DFT results

Formula & Symmetry & Case & Functional & Computed Eg [eV] & experimental value \\
\hline
CdI2 (cadmium iodide) & R-3m, rhombohedral & 2D slab, 2 layers & HSE06+D3 & 3.38 & bulk CdI2 (phase not stated): band gap 3.5 eV \\
La2Ir2Cu & Immm, orthorhombic & - & HSE & 0.00 & - \\
Bi3PS3 & P21/m, monoclinic & - & r²SCAN & 0.47 & - \\
TiPdP & - & (001)-oriented film, about 11 Å thick (on the ordered crystal's own axes), with Zr for the outermost Ti & SOGGA & 0.00 & - \\
Sc4PdIn3 & P4/mmm & (110) surface, 11.6 Å film & HSE & 0.00 & - \\
Zr4Cu2Au2AlGa3 & Cmm2 & - & DFT-LDA & 0.00 & - \\
Mg4Zr4Pd3AuIn4 & P-43m & - & r²SCAN & 0.00 & - \\
TaSiC2 & Cm, monoclinic & - & GGA-PBEsol & 0.00 & - \\
YAu & Cmcm & - & HSE & 0.00 & - \\
WCrB & Pnma & - & HSE & 0.00 & - \\
BaTiO3 & C2/m & (001) surface, 12.1 Å film & r²SCAN & 3.82 & bulk BaTiO3 (tetragonal, P4mm): band gap 3.2 eV \\
FeCoTe4 & P2/m, monoclinic & 2D slab, 2 layers & HSE12 & 0.00 & - \\